Simulation summary

## SnGeBi4Te8 (C2/m)
RPBE results
remark: doubtful: it includes the strain energy of another functional's geometry
formation enthalpy: -0.20 eV per atom

## YGa₃N₄ (P3m1, #156)
DFT (PBE) results
formation enthalpy: -0.56 eV per atom

## SnSeTe, ultrathin sheet
DFT (PBE) results
formation enthalpy: 0.02 eV per atom

## BiNbSe₄ (P6̄m2, #187)
SCAN results
remark: doubtful: it includes the strain energy of another functional's geometry
formation enthalpy: -0.32 eV per atom

## Ru₂PtNiGe₄ (Pm, #6)
MACE-MPA-0 (machine-learned potential) results
formation enthalpy: -0.32 eV per atom

## Co₄SiO₇ (P6₃, #173)
PBE+U results
formation enthalpy: -1.73 eV per atom

## Ag2Se (Cmce)
TPSS results
remark: doubtful: it includes the strain energy of another functional's geometry
formation enthalpy: 0.01 eV per atom
lab value: Ag2Se (P212121): formation enthalpy = -38 kJ/mol (298 K)

## TiCoNiAl (P4mm)
LAK results
remark: doubtful: it includes the strain energy of another functional's geometry
formation enthalpy: -0.46 eV per atom

## Mn₂NCl (P3m1, #156)
AM05 results
formation enthalpy: -0.48 eV per atom

## Sr2VReO6 (Fm-3m)
DFT (PBEsol) results
formation enthalpy: -2.52 eV per atom

## Cs₂Zn₃N₂S (P6/mmm, #191)
DFT (PBE) results
formation enthalpy: -0.14 eV per atom

## Be₃MgO₄ (Amm2, #38)
r2SCAN+rVV10 results
remark: doubtful: it includes the strain energy of another functional's geometry
formation enthalpy: -2.85 eV per atom